Formula & Space group & System & Functional & Remark & Result \\
\hline
single Li atom on freestanding pristine monolayer 1T-SnS2 & - & - & RPBE on r²SCAN+rVV10 geometries & the same calculation in r2SCAN+rVV10 missed its lab check & Eb at the lowest-energy site, relative to the free atom (positive = bound) 2.50 eV; saddle-point energy for permeation relative to the free atom 0.11 eV \\
cubic copper (Cu) & Fm-3m & Si-B pair (Si on Cu's site and interstitial B), 108-site supercell, 1.97 Å apart, sharing no host neighbours, B beside 5 Cu & r2SCAN & not checked against measurements; the lone B has another site of nearly the same energy & binding energy Eb (positive values indicate an attractive interaction) -0.121 eV \\
single Hf atom on unsupported monolayer hexagonal BN with a one-ring, six-atom pore & - & - & RPBE on r²SCAN+rVV10 geometries & the same calculation in r2SCAN+rVV10 missed its lab check & Eb at the lowest-energy site, relative to the free atom (positive = bound) 7.63 eV; ΔE at the most stable site, relative to an adatom on the defect-free sheet -7.51 eV \\
single Nb atom on freestanding pristine monolayer 1T-TiS2 & - & - & r²SCAN+rVV10 & this method missed its lab check; a lower state that displaces an atom of the sheet isn't counted & Eb at the lowest-energy site, relative to the free atom (positive = bound) 6.16 eV; lowest-energy-site energy with respect to bulk niobium 0.60 eV \\
single Ir atom on freestanding pristine monolayer 1T-TiS2 & - & - & RPBE on r²SCAN+rVV10 geometries & the same calculation in r2SCAN+rVV10 missed its lab check & Eb at the lowest-energy site, relative to the free atom (positive = bound) 4.89 eV; saddle-point energy for permeation relative to the free atom -3.45 eV \\
single Cu adatom on suspended graphene with a 555-777 divacancy (3 pentagons, 3 heptagons) & - & - & RPBE on r²SCAN+rVV10 geometries & the same calculation in r2SCAN+rVV10 missed its lab check & Eb at the lowest-energy site, relative to the free atom (positive = bound) 0.80 eV; saddle-point energy for permeation relative to the free atom 3.08 eV; ΔE at the most stable site, relative to an adatom on the defect-free sheet -0.90 eV; ΔETS for passing through the sheet (ref. adatom on pristine sheet) 2.98 eV \\
free-standing monolayer 1H-MoS2 with one Nb_Mo substitutional defect and one adsorbed Zn atom & - & - & HSE06+rVV10 on r²SCAN+rVV10 geometries & the same calculation in r2SCAN+rVV10 missed its lab check & Eb at the lowest-energy site, relative to the free atom (positive = bound) 1.07 eV; saddle-point energy for permeation relative to the free atom 3.91 eV; ΔE at the most stable site, relative to an adatom on the defect-free sheet -0.86 eV; ΔETS for passing through the sheet (ref. adatom on pristine sheet) 4.12 eV \\
one Sb atom on free-standing graphene with a four-atom hole (one C and its three neighbours) & - & - & HSE06+rVV10 on r²SCAN+rVV10 geometries & the same calculation in r2SCAN+rVV10 missed its lab check & Eb at the lowest-energy site, relative to the free atom (positive = bound) 2.55 eV; saddle-point energy for permeation relative to the free atom -0.85 eV; ΔE at the most stable site, relative to an adatom on the defect-free sheet -2.36 eV; ΔETS for passing through the sheet (ref. adatom on pristine sheet) -0.65 eV \\
Sr adatom on a free-standing 1H-WS2 monolayer with a V_S2 column vacancy (top and bottom S of the same column missing) & - & - & HSE06+rVV10 on r²SCAN+rVV10 geometries & the same calculation in r2SCAN+rVV10 missed its lab check & Eb at the lowest-energy site, relative to the free atom (positive = bound) 3.52 eV; saddle-point energy for permeation relative to the free atom 4.67 eV; ΔE at the most stable site, relative to an adatom on the defect-free sheet -2.48 eV; ΔETS for passing through the sheet (ref. adatom on pristine sheet) 5.71 eV \\
single Pt atom on free-standing monolayer 1H-MoSe2 with a V_MoSe3 vacancy complex (one Mo and three neighbouring Se, cut from the upper face) & - & - & RPBE on r²SCAN+rVV10 geometries & the same calculation in r2SCAN+rVV10 missed its lab check & Eb at the lowest-energy site, relative to the free atom (positive = bound) 5.57 eV; ΔE at the most stable site, relative to an adatom on the defect-free sheet -3.54 eV \\
Al & Fm-3m & F-H pair (F off-centre on a vacant Al site and interstitial H), 108-site supercell & r2SCAN & not checked against measurements; may include binding to the vacancy beside F; the interaction reaches far, so further shells and periodic images may matter & binding energy of the lowest-energy configuration found (positive = attractive) 0.468 eV \\
one Cu atom on free-standing monolayer 1H-MoSe2 with one Se vacancy in the upper face & - & - & rev-vdW-DF2 on r²SCAN+rVV10 geometries & the same calculation in r2SCAN+rVV10 missed its lab check & Eb at the lowest-energy site, relative to the free atom (positive = bound) 3.00 eV; saddle-point energy for permeation relative to the free atom 0.48 eV; ΔE at the most stable site, relative to an adatom on the defect-free sheet -1.78 eV; ΔETS for passing through the sheet (ref. adatom on pristine sheet) 1.70 eV \\
one Nb atom on suspended single-layer 1H-MoSe2 with two adjacent Se2 double vacancies, each an empty column & - & - & RPBE on r²SCAN+rVV10 geometries & the same calculation in r2SCAN+rVV10 missed its lab check & Eb at the lowest-energy site, relative to the free atom (positive = bound) 5.86 eV; saddle-point energy for permeation relative to the free atom -4.99 eV; ΔE at the most stable site, relative to an adatom on the defect-free sheet -4.16 eV; ΔETS for passing through the sheet (ref. adatom on pristine sheet) -3.29 eV \\
single Sr atom on freestanding 1H-TaS2 monolayer with one S vacancy in the top S layer & - & - & RPBE on rev-vdW-DF2 geometries & the same calculation in r2SCAN+rVV10 missed its lab check; a site away from the opening is lower & Eb at the lowest-energy site, relative to the free atom (positive = bound) 3.50 eV; ΔE at the most stable site, relative to an adatom on the defect-free sheet 0.61 eV \\
one Pt atom on free-standing graphene with a six-atom hole (one ring) whose 6 rim atoms are replaced by N & - & - & RPBE on r²SCAN+rVV10 geometries & the same calculation in r2SCAN+rVV10 missed its lab check & Eb at the lowest-energy site, relative to the free atom (positive = bound) 3.21 eV; ΔE at the most stable site, relative to an adatom on the defect-free sheet -2.12 eV \\
one Fe atom on free-standing monolayer 1T-SnS2 with one S vacancy in the upper face & - & - & rev-vdW-DF2 on r²SCAN+rVV10 geometries & the same calculation in r2SCAN+rVV10 missed its lab check & Eb at the lowest-energy site, relative to the free atom (positive = bound) 5.13 eV; saddle-point energy for permeation relative to the free atom -3.38 eV; ΔE at the most stable site, relative to an adatom on the defect-free sheet -1.25 eV; ΔETS for passing through the sheet (ref. adatom on pristine sheet) 0.50 eV \\
one Sr adatom on free-standing graphene containing a V3 triple vacancy & - & - & rev-vdW-DF2 on r²SCAN+rVV10 geometries & the same calculation in r2SCAN+rVV10 missed its lab check & Eb at the lowest-energy site, relative to the free atom (positive = bound) 4.23 eV; ΔE at the most stable site, relative to an adatom on the defect-free sheet -3.30 eV \\
one Pd atom on free-standing graphene with a single C vacancy, at 4% biaxial tension & - & - & RPBE on r²SCAN+rVV10 geometries & the same calculation in r2SCAN+rVV10 missed its lab check & Eb at the lowest-energy site, relative to the free atom (positive = bound) 5.41 eV; ΔE at the most stable site, relative to an adatom on the defect-free sheet -4.52 eV \\
single Bi atom on freestanding 1H-MoS2 monolayer with one S vacancy in the top S layer & - & - & r²SCAN+rVV10 & this method missed its lab check & Eb at the lowest-energy site, relative to the free atom (positive = bound) 2.92 eV; saddle-point energy for permeation relative to the free atom 5.52 eV; lowest-energy-site energy with respect to bulk bismuth -0.37 eV; transition-state energy for passing through the sheet, relative to bulk Bi 8.07 eV; ΔE at the most stable site, relative to an adatom on the defect-free sheet -2.59 eV; ΔETS for passing through the sheet (ref. adatom on pristine sheet) 5.85 eV \\
one Ga atom on free-standing monolayer 1H-WSe2 with two Se vacancies, one in each face and as close as they can be & - & - & rev-vdW-DF2 on r²SCAN+rVV10 geometries & the same calculation in r2SCAN+rVV10 missed its lab check & Eb at the lowest-energy site, relative to the free atom (positive = bound) 2.11 eV; saddle-point energy for permeation relative to the free atom 0.39 eV; ΔE at the most stable site, relative to an adatom on the defect-free sheet -1.35 eV; ΔETS for passing through the sheet (ref. adatom on pristine sheet) 1.15 eV \\
one Ni atom on suspended single-layer 1H-MoSe2 with two adjacent Se2 double vacancies, each an empty column & - & - & rev-vdW-DF2 on r²SCAN+rVV10 geometries & the same calculation in r2SCAN+rVV10 missed its lab check & Eb at the lowest-energy site, relative to the free atom (positive = bound) 4.64 eV; saddle-point energy for permeation relative to the free atom -4.31 eV; ΔE at the most stable site, relative to an adatom on the defect-free sheet -1.63 eV; ΔETS for passing through the sheet (ref. adatom on pristine sheet) -1.30 eV \\
cubic iridium (Ir) & Fm-3m & Ti-N pair (Ti on Ir's site and interstitial N), 108-site supercell & PBEsol on rescaled r²SCAN geometries & not checked against measurements & binding energy of the lowest-energy configuration found (positive = attractive) 0.340 eV \\
single Y atom adsorbed on unsupported monolayer h-BN with an O-substituted B vacancy (3 rim sites occupied by O) & - & - & rev-vdW-DF2 on r²SCAN+rVV10 geometries & the same calculation in r2SCAN+rVV10 missed its lab check & Eb at the lowest-energy site, relative to the free atom (positive = bound) 1.28 eV; saddle-point energy for permeation relative to the free atom 0.86 eV; ΔE at the most stable site, relative to an adatom on the defect-free sheet -0.71 eV; ΔETS for passing through the sheet (ref. adatom on pristine sheet) 1.43 eV \\
single W atom on freestanding 1T-HfS2 monolayer with one S vacancy in the top S layer & - & - & rev-vdW-DF2 on r²SCAN+rVV10 geometries & the same calculation in r2SCAN+rVV10 missed its lab check & Eb at the lowest-energy site, relative to the free atom (positive = bound) 5.37 eV; saddle-point energy for permeation relative to the free atom -3.25 eV; ΔE at the most stable site, relative to an adatom on the defect-free sheet -0.20 eV; ΔETS for passing through the sheet (ref. adatom on pristine sheet) 1.92 eV \\
one Ru atom on free-standing pristine monolayer 1T-PtSe2 & - & - & HSE06+rVV10 on r²SCAN+rVV10 geometries & the same calculation in r2SCAN+rVV10 missed its lab check; may not be converged & Eb at the lowest-energy site, relative to the free atom (positive = bound) 3.03 eV; saddle-point energy for permeation relative to the free atom -1.91 eV \\
one Li atom on free-standing nanoporous graphene with a F-terminated one-ring pore (6 C atoms removed, 6 rim atoms each bonded to one F) & - & - & RPBE on r²SCAN+rVV10 geometries & the same calculation in r2SCAN+rVV10 missed its lab check & Eb at the lowest-energy site, relative to the free atom (positive = bound) 2.49 eV; ΔE at the most stable site, relative to an adatom on the defect-free sheet -1.46 eV \\
Ca adatom on free-standing 1L 1H-TaS2 with one V_Ta point defect & - & - & r²SCAN+rVV10 on rev-vdW-DF2 geometries & this method missed its lab check; noisy, as this method makes the sheet falsely magnetic & Eb at the lowest-energy site, relative to the free atom (positive = bound) 6.54 eV; saddle-point energy for permeation relative to the free atom -5.40 eV; ΔE at the most stable site, relative to an adatom on the defect-free sheet -1.55 eV; ΔETS for passing through the sheet (ref. adatom on pristine sheet) -0.41 eV \\
one Zn atom on free-standing pristine monolayer 1H-TaS2 & - & - & RPBE on rev-vdW-DF2 geometries & the same calculation in r2SCAN+rVV10 missed its lab check & Eb at the lowest-energy site, relative to the free atom (positive = bound) 0.26 eV; saddle-point energy for permeation relative to the free atom 3.29 eV \\
Bi adatom on a free-standing 1H-MoTe2 monolayer with a V_Te2 column vacancy (top and bottom Te of the same column missing) & - & - & RPBE on r²SCAN+rVV10 geometries & the same calculation in r2SCAN+rVV10 missed its lab check & Eb at the lowest-energy site, relative to the free atom (positive = bound) 1.94 eV; saddle-point energy for permeation relative to the free atom -1.09 eV; ΔE at the most stable site, relative to an adatom on the defect-free sheet -1.93 eV; ΔETS for passing through the sheet (ref. adatom on pristine sheet) -1.09 eV \\
one Mo atom on free-standing graphene with a single C vacancy, at 4% biaxial tension & - & - & rev-vdW-DF2 on r²SCAN+rVV10 geometries & the same calculation in r2SCAN+rVV10 missed its lab check & Eb at the lowest-energy site, relative to the free atom (positive = bound) 8.63 eV; saddle-point energy for permeation relative to the free atom -5.83 eV; ΔE at the most stable site, relative to an adatom on the defect-free sheet -8.07 eV; ΔETS for passing through the sheet (ref. adatom on pristine sheet) -5.28 eV \\
one Al atom on free-standing monolayer 1H-MoS2 with O in place of both S atoms of one column & - & - & r²SCAN+rVV10 & this method missed its lab check & Eb at the lowest-energy site, relative to the free atom (positive = bound) 2.32 eV; saddle-point energy for permeation relative to the free atom 1.29 eV; lowest-energy-site energy with respect to bulk aluminum 1.41 eV; transition-state energy for passing through the sheet, relative to bulk Al 5.02 eV; ΔE at the most stable site, relative to an adatom on the defect-free sheet -0.75 eV; ΔETS for passing through the sheet (ref. adatom on pristine sheet) 2.86 eV \\
one Cu atom on free-standing monolayer 1H-MoS2 with a vacancy of one Mo and three of its S neighbours (cut from the upper face) & - & - & r²SCAN+rVV10 & this method missed its lab check & Eb at the lowest-energy site, relative to the free atom (positive = bound) 4.25 eV; lowest-energy-site energy with respect to bulk copper -0.12 eV; ΔE at the most stable site, relative to an adatom on the defect-free sheet -2.47 eV \\